Simulation summary

compound	symmetry	system	functional	result
GaAlF4	Cc	-	HSE06 hybrid DFT	calculated minimum direct energy gap 4.20 eV
OsSiTe	P21/c	-	a fit to the RPA's screening (on r2SCAN's bands)	inverse range of the dielectric screening 1.39 Å⁻¹
Cs2TlAs3P4	Pnma	-	r2SCAN+rVV10	G 7 GPa; E 18 GPa
Zn3BeS4	P6_3mc	temperature: 300	r2SCAN meta-GGA	lattice contribution to the c-axis thermal conductivity at 300 K from Boltzmann transport theory at the r2SCAN level 19.37 W/(m·K); r2SCAN gain in phonon thermal conductivity at 300 K with all elements monoisotopic 6.1 %